{"compound": "ligand substitution in aqueous medium ([Zr(OH)4(H2O)2] + H⁺ + HCO3⁻ ⇄ [Zr(CO3)(OH)2(H2O)3] + H2O)", "system": "ligand, in any protonation state: carbonate", "method": "ωB97M-V/C-PCM//B3LYP-D4 with no outer waters and a literature proton hydration energy", "remark": "not checked against measurements, and ωB97M-V/SMD's mean absolute error on binding constants is 8.1 log units", "logarithm of the equilibrium constant (log_10 K) at 25 °C": 10.1}
{"compound": "the aqueous equilibrium [CrOF4(OH)]⁻ + HF ⇌ [CrOF5]⁻ + H2O", "method": "ωB97M-V/SMD//B3LYP-D4 with no outer waters", "remark": "not checked against measurements, and ωB97M-V/SMD's mean absolute error on binding constants is 8.1 log units", "logarithm of the equilibrium constant (log_10 K) at 25 °C": -2.9, "standard reaction free energy ΔG° at 25 °C [kJ/mol]": 16.7}